Task: estimate the PBEsol ΔSCF on r2SCAN+rVV10 geometries result for an O atom (in CO2; bonded to C) of reacted CO2 (inserted into a surface Si-O bond) on a-SiO2 (4.1 OH/nm²) (adsorbed at an areal density of 0.69/nm²) (remark: its lab check passed, but had no case like this; one small patch, and a learned potential made the glass; the surface is metastable, as it has a lower form; other products may be lower).
Answer: O 1s core-level binding energy (CLBE, from the surface's pre-adsorption vacuum level, aligned to one measured peak) 538.38 eV and XPS chemical shift of O 1s from the substrate component 0.22 eV